Calculated properties

MgPtSi in Pnma, orthorhombic was studied in r2SCAN, where its distance between the nearest platinum and silicon atoms equals 2.45 Å and its distance between the nearest magnesium and platinum atoms equals 2.76 Å. Within r²SCAN+rVV10, UH₂Br₂ in C2/m, monoclinic is found to have a net magnetization of 0.26 T. Within r2SCAN, Ta₃Mo₇ in C2/m, monoclinic is found to have an average volume per atom of 16.2 A^3/atom. Within r²SCAN+U shifted to the HSE06 gap, Mn₃Sn₂V(PO₄)₆ in R3, rhombohedral is found to have a static index of refraction (electronic only) of 1.90, an electronic contribution to the dielectric constant of 3.63, a RI at 589 nm of 2.08, a long-wavelength Δn of 0.034, a Δn(589 nm) of 0.021 and an optical absorption edge at 1 μm⁻¹ (direct transitions only) of 2.29 eV. Bi₂NiUO₈ in Cmmm, orthorhombic was studied in r²SCAN+U, where its mean Bader basin volume V_Bader of Bi equals 15.2 Å³, its mean Bader basin volume V_Bader of Ni equals 10.1 Å³, its mean Bader basin volume V_Bader of U equals 14.4 Å³ and its mean Bader basin volume V_Bader of O equals 14.2 Å³. ThCuAsO in P4/nmm, tetragonal was studied in r2SCAN, where its mean Bader basin volume V_Bader of Th equals 18.9 Å³, its mean Bader basin volume V_Bader of Cu equals 13.1 Å³, its mean Bader basin volume V_Bader of As equals 22.7 Å³ and its mean Bader basin volume V_Bader of O equals 11.8 Å³. Within r2SCAN, Cr₂SiB₂ in Cmmm, orthorhombic is found to have a principal EFG component V_zz at the Cr site of -1.25 ×10²¹ V/m², an EFG asymmetry parameter η at the Cr site of 0.03, a magnitude of e²qQ/h at the Cr site of 4.53 MHz, a max. NQR freq. (Cr) of 2.26 MHz, a principal EFG component V_zz at the Si site of -0.91 ×10²¹ V/m² and an EFG asymmetry parameter η at the Si site of 0.03. Within r2SCAN, Fe2Ni8Sn in C2/m is found to have an average volume per atom of 11.6 A^3/atom.